Calculated properties

Aniline adsorbed on (101)-oriented α-cristobalite SiO2 capped with 4.9 NH2 per nm² of surface (1.63 nm² cell) was studied in rev-vdW-DF2//r2SCAN+rVV10 (remark: not checked against measurements; the slab has a lower form; the surface is metastable, as it has a lower form), where its molecular adsorption energy (negative if bound) equals -0.65 eV.
Within rev-vdW-DF2//r2SCAN+rVV10, tetrakis(dimethylamido)hafnium adsorbed on a full inhibitor layer of bis(dimethylamino)dimethylsilane (bound by SiMe2(NMe2)2 + H* → SiC4H12N* + C2H7N; 1.8 per nm²), less one molecule per cell, on amorphous Al2O3 with 7.2 OH per nm² (1.11 nm² cell) (remark: not checked against measurements; crowded by its periodic images; one patch of a glass that a learned potential made; the slab has a lower form) is found to have a molecular adsorption energy (negative if bound) of -1.27 eV.
Within HSE06-D3(BJ)//r2SCAN+rVV10, H2 adsorbed on a full inhibitor layer of (dimethylamino)trimethylsilane (bound by SiMe3(NMe2) + H* → SiC3H9* + C2H7N; 3.0 per nm²) on monoclinic ZrO2(-111), hydroxylated (4.5 bridging OH per nm²) (1.33 nm² cell) (remark: r2SCAN+rVV10 missed its lab check on layers' densities and losses) is found to have a molecular adsorption energy (negative if bound) of -0.05 eV.
Within rev-vdW-DF2//r2SCAN+rVV10, bis(ethylcyclopentadienyl)ruthenium adsorbed on a full inhibitor layer of aniline (bound by aniline → C6H6N* + ½ H2; 3.4 per nm²) on bare WC(0001), ending in W (0.88 nm² cell) (remark: not checked against measurements; crowded by its periodic images) is found to have a molecular adsorption energy (negative if bound) of -0.94 eV.
H2O adsorbed on a full inhibitor layer of 2,2,6,6-tetramethyl-3,5-heptanedione (enol) (bound by Hthd → C11H19O2* + ½ H2; 1.3 per nm²) on bare W(110) (1.48 nm² cell) was studied in optB88-vdW//r2SCAN+rVV10 (remark: r2SCAN+rVV10 missed its lab check on layers' densities and losses), where its molecular adsorption energy (negative if bound) equals -0.57 eV.
Tetrakis(dimethylamido)hafnium adsorbed on a full inhibitor layer of aniline (bound by aniline → C6H6N* + ½ H2; 2.0 per nm²) on bare Co(0001) surface (1.47 nm² cell) was studied in r2SCAN+rVV10 (remark: not checked against measurements; the inhibitors move aside, over an unknown barrier), where its molecular adsorption energy (negative if bound) equals -0.87 eV.
Within RPBE//r2SCAN+rVV10, bis(tert-butylimido)bis(dimethylamido)molybdenum adsorbed on bare C54-TiSi2(001) (1.57 nm² cell) (remark: not checked against measurements; includes a rearrangement of the surface; the adsorbed molecule has a nearly broken bond; the slab has a lower form) is found to have a molecular adsorption energy (negative if bound) of 0.53 eV.
HfI4 adsorbed on bare Pt(111) surface (1.07 nm² cell) was studied in r2SCAN+rVV10 (remark: its electronic state is in doubt), where its molecular adsorption energy (negative if bound) equals -4.39 eV.